Task: estimate the r²SCAN result for MgPt2Al2 (space group Pmmn).
Answer: theoretical band gap E_g 0.00 eV

Q: What does AM05 give for a (010) slab of Au1 Zn5 (space group P2_1/m) (12.0 Å thick layer)?
A: The theoretical band gap E_g is 0.00 eV.

Q: What does HSE12 give for Hf1 Nb2 Pd15 Si3 (space group Cmmm)?
A: The theoretical band gap E_g is 0.00 eV.

Q: What does LDA give for a (100) slab of N3 W1 Y1 (space group Ama2) (5.6 Å thick layer)?
A: The theoretical band gap E_g is 1.55 eV.